harmonic transition-state theory on rev-vdW-DF2 predicts that CHC(CH)O* → CHCO* + CH* on Ru(10-15) (remark: this method missed its lab check on barriers) has a log10 k_fwd (s⁻¹) at 200 °C of 4.2, a log10 k_fwd (s⁻¹) at 300 °C of 5.8, a log10 k_fwd (s⁻¹) at 400 °C of 7.0 and a log10 of the site-normalized backward rate constant in s⁻¹ at unit coverages, 300 °C of -0.4.
r2SCAN+rVV10 predicts that a parallel bilayer of InSe midway between AbbA BccB and AbbA CaaC stacking (sites lettered from the bottom, anions in capitals, doped by two symmetric gates, carriers at 300 K, atoms held fixed) (remark: not checked against measurements) has an electronic free energy relative to AbbA BccB stacking with 3×10¹³ holes per cm² of 19.14 meV per unit cell, an electronic free energy relative to AbbA BccB stacking with 1×10¹³ holes per cm² of 19.05 meV per unit cell, an electronic free energy relative to AbbA BccB stacking with 0.3×10¹³ holes per cm² of 18.92 meV per unit cell, an electronic free energy relative to AbbA BccB stacking with no carriers of 18.86 meV per unit cell, an electronic free energy relative to AbbA BccB stacking with 0.3×10¹³ electrons per cm² of 18.88 meV per unit cell and an electronic free energy relative to AbbA BccB stacking with 1×10¹³ electrons per cm² of 18.88 meV per unit cell.
B2GP-PLYP-D3(BJ)//ωB97X-D3(BJ) predicts that the gas-phase ion-pair formation e⁻ + SiF(NMe2)2 → Si(NMe2)2⁺ + F⁻ + e⁻ (remark: not checked against measurements) has a thermochemical threshold at 0 K of 8.69 eV.
HSE06 predicts that an In_{Ti} center in tetragonal lead titanate (P4mm, tetragonal) (each chemical potential set to the energy per atom of the pure element) (remark: a hybrid suits this metal reservoir poorly; not checked against measurements) has a defect formation energy at mid-gap of 5.38 eV, an equilibrium charge state for a mid-gap Fermi level of -1 e and a defect formation energy of the -1 charge state for EF at the valence band edge of 6.95 eV.
transition-state theory on PBEsol with r2SCAN+rVV10's prefactor predicts that a single Ir adatom at a B step (with a triangular microfacet), with Ti in every second site of its edge, of Ir(111) (remark: the same calculation in r2SCAN+rVV10 missed its lab check on barriers; the adatom is metastable, as it's lower once it enters or rearranges the surface; the added element's arrangement is assumed) has a per-path rate constant for interlayer hopping down the step at 25 °C of 5.8 s⁻¹, a per-path rate constant for interlayer hopping down the step at 100 °C of 1200 s⁻¹, a per-path rate constant for interlayer hopping down the step at 250 °C of 540000 s⁻¹ and a per-path rate constant for interlayer hopping down the step at 400 °C of 1.6e+07 s⁻¹.
r2SCAN ΔSCF on HSE06 geometries gives an O atom (bonded to 2 Si at 1.60 Å with an angle of 153°; 4.9 Å into the amorphous SiO2 from the interface) in a stack of SiO2 on diamond(111) (remark: atoms' shifts narrowly missed their lab check; one small model of the interface) a ΔBE(O 1s) vs. the amorphous SiO2 interior mean of -0.02 eV.
LAK on r2SCAN geometries gives an O atom (bonded to 2 In, 1 Ga and 1 Zn; 3.49 Å from the defect) at interstitial H (charge +1; as a hydroxyl; nearest metals In at 2.5 Å, Zn at 2.6 Å, Zn at 2.8 Å, Ga at 2.9 Å and Zn at 3.2 Å) in low-density amorphous InGaZnO4 (5.53 g/cm³) (remark: such values missed their lab check; a learned potential made the glass) a ¹⁷O quadrupole coupling constant (C_Q) of -2.10 MHz.
r2SCAN ΔSCF on r2SCAN+rVV10 geometries predicts that a surface Ti atom (bonded to 8 Si, and to O of the adsorbate; level with the adsorbate-free surface's top heavy atom) beside intact adsorbed iPrOH on bare C54-phase TiSi2(001) (adsorbed at an areal density of 0.64/nm²) (remark: its lab check passed, but had no case like this; the thin slab distorts; the surface is metastable, as it has a lower form; its calibration, in a metal, may not carry over) has a Ti 2p3/2 core-level binding energy relative to EF (calibrated against one experimental peak) of 454.08 eV.
RPBE on rescaled r2SCAN geometries gives He migration by the interstitial mechanism in CuAl2 (I4/mcm) (remark: not checked against measurements) an Em (3D diffusion, without ZPE) of 1.00 eV and a migration energy Em for three-dimensional diffusion including r2SCAN ZPE of 0.98 eV.
HSE06 on r2SCAN+rVV10 geometries predicts that rutile TiO2 with 2 Al for Ti and 1 O vacancy in 16 formula units (lowest arrangement found, (101) film at -1% biaxial strain, space group P1) (remark: not checked against measurements; the rutile cell can't hold a distortion that may lower it; for one orientation of the dopants) has a theoretical Eg of 3.52 eV.
r2SCAN+rVV10 gives CH4 on fluorinated cubic bixbyite In2O3(111) with F_br at 3.4 nm⁻² (molecularly adsorbed at 0.56 per nm²) a shortest nonbonded distance from C of the adsorbed species to In of the substrate surface of 3.43 Å and a largest C-H bond length change, adsorbed minus free molecule of 0.005 Å.
HSE06-D3//r2SCAN+rVV10 gives Ta(NtBu)(NEt2)3 adsorbed on bare InP(110) (molecularly adsorbed at 0.51 per nm²) (remark: the same calculation in r2SCAN+rVV10 missed its lab check) an E_ads (negative for stable adsorption) of -1.83 eV.